{"compound": "kesterite Ag₂ZnGeS₄", "space_group": "I4̄", "method": "r2SCANh, of the electrons alone, at long wavelengths", "Δn": 0.054, "RI": 2.434}
{"compound": "lithium ditungstate (Li₂W₂O₇)", "space_group": "P1̄", "method": "HSE06, of the electrons alone, at long wavelengths", "Δn": 0.185, "RI": 1.815}
{"compound": "silver cadmium aluminum telluride (AgCdAlTe₃)", "space_group": "Cm", "method": "HSEsol, of the electrons alone, at long wavelengths", "Δn": 0.031, "RI": 2.715}
{"compound": "Ga4GeSb2Se", "space_group": "I-4", "method": "r2SCAN, of the electrons alone, at long wavelengths", "Δn": 0.053, "RI": 3.787}
{"compound": "zinc hafnium oxide (Zn₂HfO₄)", "space_group": "C2/m", "method": "B3LYP, of the electrons alone, at long wavelengths", "Δn": 0.080, "RI": 1.904}
{"compound": "indium gallium nitride (InGa₂N₃)", "space_group": "Cmc2₁", "method": "r2SCAN, of the electrons alone, at long wavelengths", "Δn": 0.031, "RI": 2.477}
{"compound": "CaYO₂(O₂)", "space_group": "Cm", "method": "HSE06, on the structure from r2SCAN, of the electrons alone, at long wavelengths", "Δn": 0.179, "RI": 1.790}
{"compound": "yttrium titanium oxide (Y₂TiO₅)", "space_group": "Pnma", "method": "r2SCAN, of the electrons alone, at long wavelengths", "Δn": 0.170, "RI": 2.292}
{"compound": "scandium indium telluride (ScInTe₃)", "space_group": "R3m", "method": "r2SCAN, of the electrons alone, at long wavelengths", "Δn": 0.001, "RI": 3.118}
{"compound": "magnesium cadmium selenide (MgCdSe₂)", "space_group": "Pna2₁", "method": "HSEsol, of the electrons alone, at long wavelengths", "Δn": 0.021, "RI": 2.252}
{"compound": "mercury scandium oxide (HgSc₂O₄)", "space_group": "Fd3̄m", "method": "r2SCANh, of the electrons alone, at long wavelengths", "Δn": 0.000, "RI": 2.133}
{"compound": "lithium cobalt gallium oxide (Li₃Co₂GaO₆)", "space_group": "P3̄m1", "method": "r2SCAN+U, of the electrons alone, at long wavelengths", "Δn": 0.441, "RI": 2.164}
{"compound": "Li₃SbSe₄", "space_group": "Pmn2₁", "method": "r2SCANh, of the electrons alone, at long wavelengths", "Δn": 0.045, "RI": 2.152}
{"compound": "monoclinic perovskite bismuth scandate", "method": "r2SCANh, of the electrons alone, at long wavelengths", "Δn": 0.097, "RI": 2.227}
{"compound": "indium titanium oxide (In₂Ti₂O₇)", "space_group": "C2/m", "method": "r2SCANh, of the electrons alone, at long wavelengths", "Δn": 0.085, "RI": 1.993}
{"compound": "Ni₅ZrO₄(BO₃)₂", "space_group": "Pmc2₁", "method": "HSE06, on the structure from r2SCAN+U, of the electrons alone, at long wavelengths", "Δn": 0.019, "RI": 2.014}
{"compound": "cadmium zinc telluride (CdZn₂Te₃)", "space_group": "Imm2", "method": "HSEsol, of the electrons alone, at long wavelengths", "Δn": 0.010, "RI": 2.720}
{"compound": "Ba₄In₂Te₂S₅", "space_group": "P4/mbm", "method": "HSEsol, of the electrons alone, at long wavelengths", "Δn": 0.103, "RI": 2.407}
{"compound": "AgIn₂AsS₂", "space_group": "I4̄m2", "method": "HSEsol, of the electrons alone, at long wavelengths", "Δn": 0.104, "RI": 2.780}
{"compound": "NaTaO3", "space_group": "R-3c", "method": "B3LYP, of the electrons alone, at long wavelengths", "Δn": 0.013, "RI": 2.102}
{"compound": "indium aluminum antimonide (InAlSb₂)", "space_group": "P4̄m2", "method": "r2SCAN, of the electrons alone, at long wavelengths", "Δn": 0.005, "RI": 3.461}
{"compound": "W3As2O12", "space_group": "P21/c", "method": "HSE06, of the electrons alone, at long wavelengths", "Δn": 0.115, "RI": 1.873}
{"compound": "Gd2TiO5", "space_group": "Pnma", "method": "HSE06, on the structure from r2SCAN, of the electrons alone, at long wavelengths", "Δn": 0.021, "RI": 1.988}
{"compound": "calcium gallium oxide (Ca₂Ga₂O₅)", "space_group": "Ima2", "method": "r2SCAN, of the electrons alone, at long wavelengths", "Δn": 0.026, "RI": 1.902}